Relaxed structures from a DFT study of Mg on Si's site at the Si core of the 90° Shockley partial in SiC (F-43m)

They can include metastable forms and reference structures, such as a clean host or a free molecule. Learned potentials proposed many of the starting structures, and made any amorphous part.

The defect in the dipole's cell (C288MgSi287), relaxed in r2SCAN:
576
Lattice="15.0888 -15.1411 0.0158 16.9147 15.1411 -0.0209 0 0 12.3218" pbc="T T T"
C 15.708 -12.927 0.012
Si 17.454 -12.281 0.015
C 12.057 -10.421 0.011
C 17.394 -10.394 0.009
Si 13.837 -9.781 0.01
C 8.447 -7.88 0.019
C 13.828 -7.888 0.006
C 20.929 -5.376 0.004
Si 22.702 -4.783 0.02
Si 6.593 -4.653 0.016
C 22.756 -2.898 0.021
C 27.845 -2.919 0.007
C 6.359 -2.824 0.019
Si 2.87 -2.199 0.015
C 2.618 -0.305 0.034
Si 0.812 0.321 0.005
Si 6.054 0.429 0.028
C 27.268 2.156 0.006
Si 29.045 2.827 -0.005
C 12.845 4.747 -0.001
C 18.147 4.731 -0.002
C 23.55 4.684 0.029
Si 25.353 5.337 0.006
Si 14.621 5.37 -0.002
Si 19.948 5.355 0.004
C 9.34 7.241 -0.004
C 14.627 7.246 0.003
C 19.961 7.247 0.002
Si 11.103 7.852 0.017
Si 16.397 7.884 -0.001
Si 21.754 7.889 0.008
C 11.082 9.713 0.046
C 16.359 9.77 -0.004
C 21.723 9.774 0
Si 12.828 10.354 0.004
Si 18.127 10.408 -0.006
C 18.023 12.298 -0.012
Si 14.471 12.905 -0.017
Si 23.545 2.76 0.065
Si 24.526 -2.322 0.169
C 25.058 -0.5 0.606
C 26.592 -0.495 1.316
Si 8.467 0.54 1.422
C 13.053 -12.939 1.548
C 14.739 -10.409 1.55
C 20.024 -10.348 1.538
Si 16.504 -9.771 1.549
C 11.136 -7.897 1.55
C 16.494 -7.885 1.545
C 21.775 -7.873 1.538
Si 12.932 -7.26 1.548
Si 23.545 -7.289 1.548
Si 18.261 -7.246 1.544
C 12.977 -5.36 1.547
C 18.296 -5.366 1.541
C 7.561 -5.29 1.549
Si 9.404 -4.671 1.536
Si 14.777 -4.736 1.543
Si 20.069 -4.749 1.543
C 20.154 -2.866 1.536
C 14.891 -2.84 1.542
Si 5.592 -2.161 1.547
Si 11.316 -2.229 1.538
Si 16.702 -2.209 1.534
C 22.173 -0.38 1.487
C 11.62 -0.304 1.536
C 16.931 -0.32 1.52
Si 13.473 0.338 1.532
Si 18.761 0.312 1.494
Si 30.175 0.309 1.512
C 3.255 2.236 1.539
C 13.622 2.219 1.531
C 18.955 2.2 1.524
C 8.41 2.35 1.521
Si 20.794 2.808 1.531
Si 4.965 2.93 1.526
Si 10.181 2.927 1.548
Si 15.418 2.85 1.533
C 15.485 4.733 1.538
C 20.844 4.71 1.541
C 26.245 4.664 1.54
C 10.207 4.774 1.534
Si 6.688 5.416 1.512
Si 11.978 5.373 1.544
Si 17.271 5.368 1.538
C 17.285 7.256 1.54
Si 13.744 7.869 1.546
Si 19.07 7.891 1.539
C 13.711 9.744 1.548
C 19.036 9.786 1.538
Si 15.462 10.392 1.537
Si 20.821 10.435 1.534
C 15.368 12.277 1.525
Si 17.107 12.927 1.527
C 16.888 14.82 1.521
Si 14.813 -12.297 1.552
Si 11.134 -9.808 1.553
Si 7.55 -7.218 1.558
C 23.544 -5.443 1.557
Si 25.293 -4.837 1.623
C 3.792 -2.805 1.579
C 9.557 -2.829 1.61
Si 21.928 -2.269 1.551
Si 26.967 -2.33 1.554
C 5.337 -0.242 1.605
Si 3.475 0.349 1.565
Si 26.27 2.729 1.552
Si 22.656 5.334 1.567
C 11.983 7.234 1.554
C 22.669 7.253 1.55
C 25.265 -2.995 1.713
C 24.383 2.108 1.656
Si 23.922 0.235 1.868
Si 8.64 -2.164 3.032
C 9.089 -0.287 2.96
C 29.279 -0.339 3.012
Si 21.342 0.271 3.015
Si 27.403 0.264 2.964
C 15.713 -12.928 3.092
Si 17.458 -12.284 3.097
C 12.053 -10.429 3.09
C 17.393 -10.4 3.09
Si 13.835 -9.787 3.089
Si 19.143 -9.75 3.087
C 8.446 -7.888 3.098
C 13.829 -7.893 3.086
C 19.131 -7.88 3.084
Si 15.61 -7.259 3.084
Si 20.893 -7.266 3.081
Si 10.247 -7.249 3.096
C 15.654 -5.369 3.081
C 20.906 -5.411 3.083
C 10.279 -5.348 3.095
Si 22.671 -4.842 3.09
Si 12.09 -4.718 3.09
Si 17.436 -4.735 3.08
Si 6.662 -4.637 3.088
C 22.68 -3.017 3.086
C 27.848 -2.905 3.102
C 12.208 -2.808 3.101
C 17.543 -2.847 3.075
C 6.652 -2.67 3.088
Si 2.856 -2.201 3.097
Si 14.032 -2.211 3.088
Si 19.331 -2.222 3.073
C 2.624 -0.304 3.092
C 14.253 -0.315 3.086
C 19.546 -0.333 3.051
Si 0.822 0.322 3.074
Si 16.09 0.324 3.068
Si 10.84 0.356 3.098
C 11.006 2.235 3.068
C 16.272 2.21 3.069
C 21.656 2.158 3.094
C 27.244 2.161 3.065
C 5.809 2.371 3.08
Si 18.082 2.842 3.068
Si 29.034 2.815 3.062
Si 12.782 2.857 3.08
Si 7.55 2.992 3.064
C 12.839 4.732 3.081
C 18.154 4.734 3.075
C 23.545 4.681 3.129
C 7.568 4.829 3.057
Si 25.353 5.329 3.087
Si 9.336 5.403 3.076
Si 14.615 5.363 3.08
Si 19.956 5.361 3.08
C 14.625 7.242 3.083
C 9.338 7.253 3.079
C 19.976 7.264 3.079
Si 11.106 7.847 3.101
Si 16.395 7.882 3.08
Si 21.775 7.909 3.084
C 11.091 9.698 3.127
C 16.357 9.768 3.077
C 21.764 9.831 3.077
Si 12.827 10.357 3.093
Si 18.124 10.407 3.075
C 18.014 12.295 3.074
Si 14.465 12.914 3.057
Si 5.989 0.52 3.208
Si 23.533 2.76 3.185
Si 24.36 -2.346 3.265
C 23.847 -0.512 3.73
Si 8.098 0.517 4.302
C 22.306 -0.5 4.401
C 26.735 -0.382 4.548
C 13.039 -12.944 4.624
Si 14.807 -12.304 4.63
C 14.736 -10.414 4.63
C 20.023 -10.354 4.637
Si 11.154 -9.791 4.634
Si 16.501 -9.774 4.629
C 11.15 -7.892 4.631
C 16.492 -7.888 4.625
C 21.774 -7.868 4.625
Si 12.941 -7.258 4.626
Si 18.258 -7.25 4.623
Si 23.545 -7.279 4.637
Si 7.549 -7.231 4.637
C 12.986 -5.361 4.622
C 18.292 -5.373 4.621
C 23.546 -5.426 4.642
C 7.555 -5.302 4.636
Si 20.063 -4.762 4.62
Si 9.378 -4.679 4.629
Si 14.784 -4.735 4.621
C 20.142 -2.889 4.616
C 3.811 -2.828 4.628
C 14.905 -2.843 4.618
C 9.412 -2.741 4.65
Si 21.911 -2.326 4.608
Si 26.961 -2.273 4.632
Si 5.589 -2.154 4.624
Si 11.306 -2.172 4.646
Si 16.707 -2.208 4.615
C 16.927 -0.318 4.605
Si 3.418 0.337 4.649
Si 13.424 0.335 4.641
Si 18.738 0.317 4.593
Si 30.154 0.306 4.572
C 3.248 2.232 4.628
C 13.63 2.218 4.615
C 18.943 2.206 4.611
C 8.426 2.33 4.567
Si 15.419 2.847 4.613
Si 20.774 2.822 4.618
Si 26.34 2.807 4.638
Si 4.964 2.92 4.634
Si 10.185 2.908 4.608
C 15.489 4.733 4.617
C 20.837 4.721 4.625
C 26.281 4.708 4.623
C 10.21 4.769 4.609
Si 22.649 5.344 4.648
Si 6.686 5.419 4.606
Si 11.98 5.372 4.626
Si 17.274 5.367 4.617
C 11.985 7.235 4.636
C 17.288 7.255 4.619
C 22.666 7.26 4.631
Si 13.747 7.867 4.626
Si 19.072 7.889 4.619
C 13.715 9.74 4.627
C 19.038 9.781 4.615
Si 15.462 10.396 4.616
Si 20.821 10.423 4.615
C 15.366 12.284 4.605
Si 17.107 12.929 4.607
C 16.89 14.822 4.588
Si 25.302 -4.825 4.682
C 25.279 -2.974 4.738
C 5.173 -0.28 4.683
C 11.571 -0.274 4.68
C 24.557 2.141 4.741
Si 24.99 0.26 4.953
C 7.815 -0.285 5.983
Si 21.514 0.263 6.044
Si 8.332 -2.152 6.107
Si 19.344 -2.218 6.148
C 14.296 -0.317 6.148
C 19.632 -0.335 6.094
C 29.362 -0.342 6.129
Si 16.093 0.323 6.142
Si 27.569 0.262 6.082
C 21.688 2.16 6.135
Si 7.575 2.943 6.119
C 7.572 4.798 6.133
Si 9.338 5.393 6.149
C 18.032 12.299 6.149
Si 14.469 12.906 6.145
C 15.708 -12.929 6.173
Si 17.453 -12.284 6.178
C 12.059 -10.427 6.173
C 17.392 -10.397 6.171
Si 13.838 -9.785 6.171
Si 19.141 -9.736 6.168
C 8.447 -7.883 6.18
C 13.832 -7.892 6.166
C 19.136 -7.863 6.165
Si 15.612 -7.258 6.165
Si 10.249 -7.25 6.167
Si 20.902 -7.244 6.164
C 15.657 -5.367 6.161
C 20.929 -5.373 6.166
C 10.285 -5.338 6.156
Si 22.702 -4.782 6.181
Si 6.609 -4.696 6.177
Si 12.101 -4.727 6.159
Si 17.439 -4.732 6.16
C 22.756 -2.898 6.182
C 27.844 -2.918 6.168
C 6.53 -2.803 6.173
C 12.213 -2.831 6.152
C 17.552 -2.843 6.153
Si 2.882 -2.199 6.177
Si 14.046 -2.207 6.154
C 2.623 -0.308 6.197
Si 0.813 0.32 6.168
Si 6.042 0.362 6.192
C 16.275 2.211 6.152
C 27.268 2.155 6.167
C 5.866 2.261 6.153
C 11.066 2.344 6.151
Si 18.079 2.845 6.151
Si 23.545 2.76 6.225
Si 29.046 2.823 6.156
Si 12.82 2.898 6.156
C 18.151 4.735 6.159
C 23.549 4.684 6.19
C 12.864 4.763 6.163
Si 25.354 5.332 6.167
Si 14.628 5.379 6.16
Si 19.951 5.358 6.164
C 9.338 7.245 6.157
C 14.635 7.254 6.165
C 19.967 7.255 6.163
Si 11.103 7.854 6.179
Si 16.402 7.889 6.16
Si 21.76 7.891 6.169
C 11.081 9.715 6.207
C 16.364 9.775 6.157
C 21.735 9.792 6.16
Si 12.828 10.355 6.165
Si 18.131 10.41 6.155
Si 24.526 -2.322 6.33
Si 10.907 0.495 6.29
C 25.058 -0.5 6.767
Si 8.807 0.506 7.344
C 26.591 -0.495 7.477
C 9.422 -2.727 7.597
C 22.172 -0.379 7.647
C 8.444 2.325 7.634
C 13.054 -12.941 7.71
Si 14.814 -12.299 7.714
C 14.74 -10.411 7.712
C 20.026 -10.361 7.695
Si 11.136 -9.813 7.712
Si 16.504 -9.771 7.711
C 11.14 -7.905 7.705
C 16.494 -7.885 7.706
C 21.773 -7.872 7.698
Si 12.936 -7.265 7.705
Si 23.544 -7.288 7.71
Si 7.551 -7.227 7.724
Si 18.261 -7.245 7.705
C 12.984 -5.366 7.699
C 18.297 -5.364 7.702
C 23.543 -5.442 7.718
C 7.558 -5.295 7.713
Si 9.382 -4.667 7.675
Si 14.783 -4.736 7.699
Si 20.069 -4.747 7.705
C 20.155 -2.864 7.698
C 3.828 -2.811 7.721
C 14.906 -2.842 7.692
Si 21.928 -2.268 7.712
Si 26.966 -2.329 7.715
Si 5.623 -2.151 7.748
Si 11.352 -2.169 7.678
Si 16.711 -2.206 7.69
C 11.764 -0.304 7.727
C 16.943 -0.317 7.675
Si 3.482 0.343 7.733
Si 13.505 0.324 7.701
Si 18.765 0.314 7.652
Si 30.177 0.309 7.675
C 3.257 2.23 7.699
C 13.647 2.218 7.694
C 18.959 2.202 7.685
Si 26.27 2.728 7.714
Si 20.796 2.809 7.692
Si 4.974 2.909 7.684
Si 10.194 2.95 7.681
Si 15.425 2.851 7.695
C 15.494 4.737 7.699
C 20.846 4.712 7.703
C 26.245 4.664 7.701
C 10.216 4.797 7.697
Si 22.656 5.334 7.729
Si 6.688 5.415 7.67
Si 11.986 5.383 7.701
Si 17.276 5.371 7.699
C 11.988 7.244 7.715
C 17.29 7.26 7.701
C 22.67 7.255 7.712
Si 13.748 7.874 7.706
Si 19.074 7.894 7.702
C 13.713 9.749 7.708
C 19.043 9.789 7.698
Si 15.464 10.395 7.697
Si 20.828 10.433 7.702
C 15.369 12.28 7.684
Si 17.108 12.928 7.685
C 16.893 14.82 7.684
Si 25.293 -4.836 7.785
C 5.338 -0.257 7.786
C 24.383 2.108 7.817
C 25.264 -2.995 7.875
Si 23.921 0.235 8.028
C 9.102 -0.269 9.075
Si 27.403 0.264 9.125
C 17.394 -10.401 9.25
Si 13.835 -9.787 9.25
Si 19.144 -9.751 9.243
C 13.829 -7.893 9.246
C 19.131 -7.881 9.243
Si 15.609 -7.258 9.245
Si 20.893 -7.267 9.241
Si 10.247 -7.244 9.239
C 15.654 -5.367 9.241
C 20.906 -5.411 9.245
C 10.28 -5.34 9.217
Si 12.096 -4.721 9.234
Si 17.436 -4.733 9.241
C 22.679 -3.017 9.248
C 12.228 -2.82 9.223
C 17.543 -2.845 9.236
Si 14.05 -2.209 9.23
Si 19.331 -2.22 9.235
Si 8.657 -2.13 9.205
C 14.316 -0.317 9.246
C 19.547 -0.332 9.213
C 29.279 -0.339 9.173
Si 0.828 0.322 9.238
Si 10.871 0.345 9.214
Si 16.117 0.323 9.233
Si 21.342 0.272 9.177
C 11.015 2.237 9.212
C 16.283 2.211 9.233
C 27.244 2.161 9.226
C 5.818 2.358 9.235
Si 18.087 2.844 9.23
Si 29.034 2.816 9.223
Si 12.787 2.857 9.224
Si 7.565 2.968 9.171
C 12.844 4.735 9.239
C 18.157 4.736 9.237
C 7.572 4.818 9.201
Si 25.354 5.331 9.249
Si 9.336 5.406 9.23
Si 14.617 5.365 9.237
Si 19.958 5.362 9.243
C 14.627 7.244 9.243
C 9.337 7.256 9.242
C 19.977 7.266 9.242
Si 16.397 7.884 9.24
C 16.359 9.769 9.237
C 21.767 9.833 9.241
Si 18.125 10.408 9.236
C 18.018 12.297 9.222
Si 14.466 12.915 9.217
C 15.715 -12.928 9.253
Si 17.461 -12.285 9.257
C 12.053 -10.429 9.251
C 8.446 -7.885 9.26
Si 22.671 -4.842 9.251
Si 6.666 -4.629 9.268
C 27.848 -2.904 9.263
C 6.658 -2.669 9.269
Si 2.861 -2.201 9.252
C 2.635 -0.305 9.26
C 21.657 2.159 9.255
Si 23.534 2.761 9.346
C 23.546 4.682 9.29
Si 11.106 7.85 9.26
Si 21.776 7.912 9.25
C 11.091 9.7 9.289
Si 12.828 10.358 9.254
Si 24.36 -2.346 9.427
Si 6.021 0.505 9.38
C 23.846 -0.512 9.891
Si 8.119 0.545 10.425
C 9.562 -2.809 10.642
C 22.306 -0.5 10.563
C 26.735 -0.382 10.709
Si 30.154 0.307 10.733
C 8.427 2.36 10.697
Si 10.171 2.913 10.727
C 16.889 14.822 10.748
C 13.039 -12.942 10.785
Si 14.808 -12.303 10.791
C 14.736 -10.412 10.791
C 20.025 -10.349 10.791
Si 11.152 -9.784 10.792
Si 16.502 -9.773 10.789
C 11.147 -7.883 10.784
C 16.491 -7.887 10.786
C 21.777 -7.873 10.783
Si 12.938 -7.255 10.785
Si 18.258 -7.25 10.783
Si 23.546 -7.279 10.798
Si 7.551 -7.215 10.803
C 12.983 -5.36 10.778
C 18.291 -5.372 10.782
C 23.546 -5.427 10.804
C 7.564 -5.287 10.801
Si 20.062 -4.762 10.782
Si 25.302 -4.825 10.843
Si 9.403 -4.654 10.769
Si 14.78 -4.735 10.781
C 20.14 -2.889 10.779
C 3.782 -2.822 10.773
C 14.899 -2.843 10.778
Si 21.91 -2.326 10.77
Si 26.961 -2.272 10.793
Si 5.571 -2.165 10.824
Si 11.319 -2.226 10.766
Si 16.705 -2.207 10.777
C 11.615 -0.306 10.786
C 16.937 -0.318 10.777
Si 3.434 0.341 10.819
Si 13.481 0.334 10.772
Si 18.743 0.317 10.76
C 3.252 2.234 10.787
C 13.626 2.217 10.773
C 18.945 2.206 10.775
Si 15.423 2.849 10.771
Si 20.776 2.823 10.78
Si 26.34 2.808 10.799
Si 4.967 2.929 10.781
C 15.487 4.733 10.778
C 20.839 4.722 10.787
C 26.281 4.71 10.784
C 10.213 4.77 10.767
Si 22.65 5.347 10.81
Si 6.692 5.411 10.756
Si 11.978 5.373 10.777
Si 17.273 5.366 10.778
C 11.985 7.235 10.796
C 17.286 7.254 10.78
C 22.668 7.262 10.793
Si 13.746 7.867 10.785
Si 19.07 7.888 10.782
C 13.715 9.739 10.787
C 19.034 9.78 10.775
Si 15.462 10.395 10.776
Si 20.818 10.427 10.782
C 15.367 12.284 10.763
Si 17.109 12.929 10.764
C 25.28 -2.974 10.9
C 5.202 -0.272 10.862
C 24.557 2.142 10.902
Si 24.99 0.261 11.114
C 7.907 -0.093 12.188
Si 21.515 0.263 12.207
Si 27.568 0.263 12.243
Si 19.142 -9.733 12.325
C 19.137 -7.862 12.324
Si 15.609 -7.256 12.327
Si 10.248 -7.241 12.327
Si 20.904 -7.247 12.323
C 15.651 -5.365 12.324
C 10.289 -5.341 12.315
Si 12.096 -4.728 12.321
Si 17.435 -4.733 12.322
C 12.214 -2.833 12.316
C 17.546 -2.844 12.318
Mg 8.38 -2.174 12.277
Si 14.035 -2.218 12.318
Si 19.341 -2.219 12.311
C 14.28 -0.32 12.317
C 19.634 -0.336 12.26
C 29.361 -0.342 12.288
Si 16.093 0.32 12.309
Si 11.078 0.481 12.315
C 16.268 2.208 12.315
C 21.689 2.16 12.297
C 5.85 2.302 12.316
C 11.007 2.294 12.304
Si 18.077 2.843 12.313
Si 7.572 2.948 12.262
Si 12.81 2.887 12.311
C 7.575 4.799 12.295
Si 9.338 5.389 12.305
